{"formula": "Ca₂Ga₃LaPdPt₂", "sg": "#38", "case": "under 3 GPa", "xc": "r2SCAN", "density of states N(E) averaged over approximately E_F ± 0.2 eV [states/eV per atom]": 0.543}
{"formula": "FeLa₂Rh₄Sb₃", "sg": "#115", "xc": "revTPSS", "density of states N(E) averaged over approximately E_F ± 0.2 eV [states/eV per atom]": 0.698, "spin polarization near E_F [%]": -20.46, "largest on-site spin moment [μ_B]": 2.930}